Computed values

DD-RSH-CAM run on Ca₂SnF₈ (space group No. 12), +1.5% shear strain between [010] and [001] finished: calculated lowest direct bandgap = 11.41 eV
r2SCAN meta-GGA run on KHS (space group No. 160) finished: calculated lowest direct bandgap = 3.878 eV
DD-r2SCANH run on B₂AsSb (space group No. 115) finished: calculated lowest direct bandgap = 1.472 eV
HSE06 hybrid DFT run on ZrPt₂S₂Se₄ (space group No. 12) finished: calculated lowest direct bandgap = 1.285 eV, hole effective mass (harmonic mean over directions) = 0.528 m0
HSE06 hybrid DFT run on GaAl2AsSb2 (space group P3m1) finished: calculated lowest direct bandgap = 0.435 eV
HSE06 hybrid DFT run on Rb2PdOSe (space group Imm2) finished: calculated lowest direct bandgap = 2.806 eV
TM run on YHCl₂ (space group No. 194) finished: calculated lowest direct bandgap = 4.237 eV
N12-SX run on As₂Se₃ (space group No. 166), +2.4% biaxial strain in the (0001) plane finished: calculated lowest direct bandgap = 0.747 eV [experiment: unstrained As2Se3 (phase not stated): smallest direct gap 2.2 eV (single crystal, optical absorption and photoconduction)]